Calculated properties

transition-state theory on optB88-vdW//r2SCAN+rVV10 gives tetrakis(dimethylamido)hafnium adsorbed on a full inhibitor layer of benzotriazole (bound by benzotriazole + OH* → C6H4N3* + H2O; 4.2 per nm²), less one molecule per cell, on amorphous HfO2 film surface with an areal OH density of 6.7/nm² (in-plane cell area 1.19 nm², pressure of the gas 10 Pa) (remark: not checked against measurements; one patch of a glass that a learned potential made; with estimated vibrations) a base-10 logarithm of the equilibrium fractional coverage of the intact adsorbate at 250 °C, without reactions of -6.0.